PET-OMAD-S (machine-learned potential) run on monoclinic In7P5As2 (#5), C2 atomic arrangement with 43% mixed pairs finished: energy relative to the C2 order with 48% unlike pairs = -0.029 meV/atom